DFT results

| Crystal | Symmetry | Case | Method | Formation energy E$_{f}$ [eV] |
|---|---|---|---|---|
| tetragonal Mo$_{2}$N | - | neutral vacant nitrogen site, nitrogen-rich environment | r2SCAN | 0.48 |
| Zr$_{5}$Ni$_{2}$Pt$_{3}$In$_{3}$Sb$_{2}$ | C2 | neutral vacant indium site, indium-rich environment | r2SCAN | 3.09 |
| Cs2Cd3S4 | Ibam | neutral Cd vacancy, Cd-rich | r2SCAN | 2.06 |
| Hf$_{3}$Nb$_{4}$C$_{5}$ | P-1 | neutral vacant carbon site, carbon-rich environment | r2SCAN | 2.34 |
| Sr$_{3}$B$_{2}$N$_{4}$ | Pm-3m | neutral vacant nitrogen site, nitrogen-rich environment | r2SCAN | 3.48 |
| Ti17Ru25Rh6Ge16 | I-43m | neutral Ti vacancy, Ti-rich | r2SCAN | -0.14 |
| CrSi11O25 | P1 | neutral O vacancy, O-rich | r2SCAN | 2.29 |
| Li$_{2}$Mo$_{3}$Te$_{4}$ | P-1 | neutral vacant tellurium site, tellurium-rich environment | r2SCAN | 2.47 |
| TaPt$_{5}$Al | P4/mmm | neutral vacant platinum site, platinum-rich environment | r2SCAN | 1.54 |
| Ti2GeO6 | Pbcn | neutral O vacancy, O-rich | r2SCAN | 4.52 |
| CaRh$_{3}$Si$_{2}$ | Imma | neutral vacant calcium site, calcium-rich environment | r2SCAN | 3.93 |
| Cs$_{4}$BeGa$_{3}$Ti$_{3}$O$_{12}$(AsO$_{4}$) | P1 | neutral vacant oxygen site, oxygen-rich environment | HSE06 | 2.13 |
| NaBe$_{2}$BO$_{4}$ | I-42m | neutral vacant oxygen site, oxygen-rich environment | r2SCAN | 6.43 |
| Ba$_{4}$CuAsS$_{3}$ | P6$_{3}$/mmc | neutral vacant sulfur site, sulfur-rich environment | r2SCAN | 4.95 |
| CuScTe2 | P3m1 | neutral Cu vacancy, Cu-rich | r2SCAN+rVV10 | -0.54 |
| MoSi2-type FeAl$_{2}$ | I4/mmm | neutral vacant iron site, iron-rich environment | r2SCAN | 1.68 |